{"formula": "Fe3Ni4Ga(100) surface", "sg": "No. 139", "case": "film thickness 3.5 Å", "xc": "r2SCAN", "remark": "doubtful: it includes the strain energy of another functional's geometry", "γ_surf [J/m^2]": 2.2}
{"formula": "TaRhP", "sg": "Pnma", "case": "(010) surface, 7.5 Å film", "xc": "r²SCAN+SOC", "remark": "doubtful: it includes the strain energy of another functional's geometry", "γ_surf [J/m^2]": 2.2}
{"formula": "HfPd2Cu(100) surface", "sg": "No. 59", "case": "film thickness 9.1 Å", "xc": "r²SCAN+SOC", "remark": "doubtful: it includes the strain energy of another functional's geometry", "γ_surf [J/m^2]": 1.7}
{"formula": "HfZrRuCo", "sg": "F-43m", "case": "(110) surface, 4.5 Å film", "xc": "r2SCAN", "γ_surf [J/m^2]": 2.1}
{"formula": "Rb2CdCl2Br2", "sg": "I4/mmm", "case": "(001) surface, 8.4 Å film", "xc": "r2SCAN", "γ_surf [J/m^2]": 0.1}
{"formula": "Sn2NiF6(10-10) surface", "sg": "No. 147", "case": "film thickness 15.2 Å", "xc": "r2SCAN", "γ_surf [J/m^2]": 0.1}
{"formula": "CdZn2SeTe2(100) surface", "sg": "No. 119", "case": "film thickness 10.7 Å", "xc": "HSEsol", "remark": "doubtful: it includes the strain energy of another functional's geometry", "γ_surf [J/m^2]": 0.3}
{"formula": "Ag5Cu2", "sg": "I4/mmm", "case": "(110) surface, 10.0 Å film", "xc": "r2SCAN", "γ_surf [J/m^2]": 1.1}